V₂CAs MAX phase, vanadium vacancy (v_V) diffusion, path: the easiest / r²SCAN on a learned potential's paths / migration barrier E_m: 2.69 eV
zinc-blende ZnTe, Na interstitial migration, 1+ charge state / HSE06 hybrid DFT / migration barrier for 3D percolation: 0.90 eV
La2O3, O migration by the vacancy mechanism, hexagonal, charge +2 / RPA+ on HSE06's orbitals (remark: not checked against measurements) / migration barrier for a nearest-neighbor hop of 2.89 Å: 0.78 eV
wurtzite ZnO, vacancy-mediated Ca diffusion on the Zn sublattice, 2- charge state / HSE06 hybrid DFT (remark: this method missed its lab check) / hopping barrier within the (0 0 1) plane: 1.22 eV
GeO2 in P42/mnm, Ti migration by the vacancy mechanism, rutile, on Ge's site, paired with a vacancy of Ge, charge -4 / HSE06 hybrid DFT / ΔE_m ([0 0 1] direction): 3.52 eV / maximum saddle-point energy of jumps in which the solute moves: 3.54 eV
Si3N4 in P63/m, C migration by the vacancy mechanism, β-phase, on N's site, paired with a vacancy of N, charge 0 / HSE06 hybrid DFT (remark: In r2SCAN a form with the empty site further from the guest, or the host further rearranged, lies up to 0.4 eV below the lowest compact form; The program warned of excitonic_instability at the lowest form or on the highest hop, so an electronic state may not be the lowest; At the highest saddle the closed shell isn't the lowest electronic state) / E_m (along [0 0 1] and possibly other directions): 5.21 eV / maximum saddle-point energy of jumps in which the solute moves: 5.16 eV
zincblende MgTe, Mg vacancy (V_Mg) diffusion, ion charge: 2, path: the easiest / r²SCAN+rVV10 on a learned potential's paths / migration barrier E_m: 0.73 eV
zinc-blende BN, Ta interstitial migration, 2+ charge state, unpaired electrons: 1 / HSE06 hybrid DFT / migration barrier for 3D percolation: 2.32 eV
orthorhombic Sr₂Cu₃O₅ in Cmmm, O vacancy (V_O) diffusion, ion charge: -2, path: the easiest / r²SCAN on a learned potential's paths / migration barrier E_m: 1.00 eV
rock-salt NaH, H vacancy (V_H) diffusion, 1+ charge state / RPA+ on r²SCAN's orbitals / migration barrier for a nearest-neighbor hop of 3.39 Å: 0.50 eV
SrTiO3 in I4/mcm, Ar migration by the interstitial mechanism, tetragonal, charge 0 / r2SCAN meta-GGA / barrier to migration along the (1 1̄ 0) plane: 0.87 eV / upper bound for the barrier height of long-range 3-D migration: 1.36 eV
Al2SbAs in P-4m2, Al migration by the interstitial mechanism, charge: 3, path: the easiest / HSE06 on a learned potential's paths / migration barrier E_m: 0.53 eV
AlAs in F-43m, Si migration by the interstitial mechanism, zinc-blende, charge 0 / r2SCAN meta-GGA (remark: At the highest saddle the closed shell isn't the lowest electronic state; If the spin changes on the way, to 2 unpaired electrons, the barrier in r2SCAN could be as low as 0.52 eV) / migration barrier for 3D percolation: 0.64 eV
zinc-blende GaAs, N interstitial migration, 1- charge state / HSE06 hybrid DFT / migration barrier for 3D percolation: 1.73 eV
monoclinic HfO₂, In interstitial migration, 3+ charge state / r2SCAN meta-GGA / barrier to migration along the (1̄ 0 2) plane: 2.39 eV / upper bound for the barrier height of long-range 3-D migration: 2.48 eV
Sc2O3 in Ia-3, Ni migration by the interstitial mechanism, bixbyite, charge 0 / HSE06 hybrid DFT / migration barrier for 3D percolation: 0.79 eV